{"compound": "an O vacancy near the interface of Al2O3 on In-terminated InAs(001)", "system": "0.2 Å into the InAs from interface 2, the lower cation-terminated (001) face of InAs against Al2O3, at a site bonded to 1 Al + 2 In", "method": "r²SCAN", "remark": "one site in one model; one charge is only metastable; includes a wider rearrangement of the stack; not converged with the cell's size; an unsure charge correction; the same calculation in HSE06 missed its lab check", "Fermi level position above the InAs VBM where the stable charge state changes between +2 and 0 [eV]": 0.78}
{"compound": "H interstitial in the interfacial region of HfO₂ on In-terminated (001) InAs", "system": "1.3 Å into the InAs from interface 1, the upper cation-terminated (001) face of InAs against HfO2, bonded to 1 O at charge +1, bonded to 1 O at charge -1", "method": "HISS", "remark": "one site in one model; one charge is only metastable; its depth differs with its charge; the same calculation in HSE06 missed its lab check", "Fermi level position above the InAs VBM where the stable charge state changes between +1 and 0 [eV]": 2.71}